AgCd2InS4 in Cm, (010) surface, ending in AgCd2InS4 over AgCd2InS4 by r2SCAN+rVV10 -> direction-averaged surface stress (tensile positive) 0.3 N/m